DFT results

Calculations on a C atom (in a molecule with no bond to the surface; bonded to H, 2 C and Zr; one of 5 alike) of intact adsorbed ZrCp(NMe2)3 on trimethylsilylated α-cristobalite SiO₂(101) (2.4 OSiMe3/nm², 2.4 OH/nm²) (θ = 0.61 nm⁻²) with PBEsol ΔSCF on r²SCAN+rVV10 geometries (remark: not checked against measurements; one of several forms of this termination) yield a core-level C 1s binding-energy shift (relative to C bonded to H, 2 C and Zr in gaseous ZrCp(NMe2)3) of -0.75 eV. With HSE06 ΔSCF on r²SCAN+rVV10 geometries, we obtain for a C atom (bonded to 2 H, C and Al; one of 2 alike) of intact adsorbed AlEt3 on bare monoclinic HfO2(001) (coverage 0.95 per nm²) (remark: not checked against measurements; the surface is metastable, as it has a lower form; at best metastable, as a reacted form is lower) a core-level C 1s binding-energy shift (relative to C bonded to 2 H, C and Al in gaseous AlEt3) of -0.64 eV.